crystal  space group  theory  calculated band gap [eV]
C5H11PN2F4  P-1  HSE06  5.01